| Compound | Space group | Theory | Remark | net magnetic moment μ [μB/atom] |
|---|---|---|---|---|
| MoCoTeO$_6$ | #18 | r2SCAN+U+rVV10 | - | 0.00 |
| Ti$_2$NaTe$_2$Se | #166 | r2SCAN meta-GGA | - | 0.00 |
| Ba2BC3N3 | P-1 | r2SCAN meta-GGA | - | 0.00 |
| cubic FeCsO$_2$ | - | GGA-PBE | - | 0.00 |
| Fe$_6$Na$_7$O$_{13}$ | #148 | r2SCAN+U | the magnetic order is undecided | 0.42 |
| Zn$_3$K$_2$CsAs$_3$ | #8 | HSEsol | - | 0.00 |
| Li2NpSi2 | I4/mmm | GGA-PBE | - | 0.81 |
| AgLi$_7$ | #65 | r2SCAN meta-GGA | - | 0.00 |
| potassium magnesium carbonate | #186 | r2SCAN+rVV10 | - | 0.00 |
| Fe$_2$MgAg$_2$S$_5$ | #8 | r2SCAN meta-GGA | - | 0.00 |
| Ni$_2$MnVAs$_2$ | #115 | r2SCAN meta-GGA | - | 1.00 |
| Co$_2$PO$_4$Cl | #141 | r2SCAN+U+rVV10 | - | 0.00 |
| MgLi$_4$N$_2$ | #160 | r2SCAN meta-GGA | - | 0.00 |
| Sr3Br2F4 | I4/mmm | HSE06 hybrid DFT | - | 0.00 |
| B$_4$O$_4$F$_4$ | #139 | r2SCAN0 | - | 0.00 |
| K$_4$CO$_5$ | #2 | GGA-PBEsol | - | 0.00 |
| FeNi4Al3 | Im-3m | GGA-PBE | - | 0.00 |
| NaTl2ScF6 | Fm-3m | r2SCAN0 | - | 0.00 |
| Sr$_2$AsCl | #166 | HSEsol | - | 0.00 |
| BiCsS$_2$ | #166 | GGA-PBE | - | 0.00 |
| Li2NiSiO4 | Fmm2 | r2SCAN+U | - | 0.00 |
| NbFe4Al5 | C2/m | r2SCAN meta-GGA | - | 0.00 |
| GaCrO3 | R3c | GGA-PBE | - | 0.60 |
| Cu$_2$CaO$_3$ | #65 | r2SCAN meta-GGA | - | 0.00 |